Simulation summary

We ran r²SCAN molecular dynamics on the recoil ejection of NH3 from the surface of GaN(0001) with 3/4 ML NH2 and 1/4 ML NH3 on the Ga top layer (T = 0 K, supercell area 1.05 nm², outward normal recoil of the whole NH3 species, with its N atom 0.55 Å deeper than the topmost atom and 1 N–Ga bond to the surface) (remark: not checked against measurements; may be off, as the trajectory didn't conserve energy well) and found that its outward kinetic energy left to the NH3 once it has escaped (estimated after a recoil of 2.521 eV) is 0.04 eV.